We ran DFT-r2SCAN on tetragonal AgBa2H6Li (P4/mmm) and found that its net moment is 0.00 μB/atom.
When monoclinic I3NaSn (Cm) is calculated with r2SCAN+rVV10, the net moment is 0.00 μB/atom.
When tetragonal Al3B4Be4 (I4/mmm) is calculated with DFT-PBEsol, the net moment is 0.00 μB/atom.
We ran DFT-PBEsol on tetragonal AlK2Te4Tl (I-42m) and found that its net moment is 0.00 μB/atom.
When tetragonal CsP2Ta (I-42d) is calculated with DFT-r2SCAN, the net moment is 0.00 μB/atom.
We ran DFT-r2SCAN on trigonal B2CRe3 (P3m1) and found that its net moment is 0.00 μB/atom.
When LuMo2Ga4 (I4/mmm) is calculated with DFT-r2SCAN, the net moment is 0.00 μB/atom.
When K2CaZrO4 (C2/m) is calculated with DFT-r2SCAN, the net moment is 0.00 μB/atom.
We ran optB88-vdW on hexagonal LiMgRh (P-6m2) and found that its net moment is 0.00 μB/atom.
We ran DFT-r2SCAN on orthorhombic TcTi4 (Cmcm) and found that its net moment is 0.00 μB/atom.
When BaIn2Ga2 (I4/mmm) is calculated with DFT-r2SCAN, the net moment is 0.00 μB/atom.
We ran DFT-r2SCAN on trigonal GePbS4Ta2 (P-3m1) and found that its net moment is 0.00 μB/atom.
We ran vdW-DF3-opt2 on cubic lithium magnesium nitride (LiMgN) (F-43m) and found that its net moment is 0.00 μB/atom.
When trigonal Al5CuLi3 (P-3m1) is calculated with DFT-r2SCAN, the net moment is 0.00 μB/atom.
When cubic rubidium magnesium trichloride is calculated with r2SCAN+rVV10, the net moment is 0.00 μB/atom.
We ran DFT-r2SCAN on α-tricadmium tellurate and found that its net moment is 0.00 μB/atom.
We ran DFT-r2SCAN on NaMgMnGe2 (P4/nmm) and found that its net moment is 0.00 μB/atom.
When InS (Pbca) is calculated with DFT-r2SCAN, the net moment is 0.00 μB/atom.
We ran DFT-r2SCAN on cubic BPd6Tl2 (Fm-3m) and found that its net moment is 0.00 μB/atom.
We ran r2SCAN+D4 on tellurobismuthite (dibismuth tritelluride) and found that its net moment is 0.00 μB/atom.
When orthorhombic FKO2Ti (Pmma) is calculated with r2SCAN+rVV10, the net moment is 0.00 μB/atom.
When orthorhombic As2CuLi5 (Pmmn) is calculated with r2SCAN+rVV10, the net moment is 0.00 μB/atom.
We ran DFT-r2SCAN on cubic H6Ni5O8 (Im-3m) and found that its net moment is 0.00 μB/atom.
We ran optB86b-vdW on trigonal strontium dihydroxide (Sr(OH)2) (P-3m1) and found that its net moment is 0.00 μB/atom.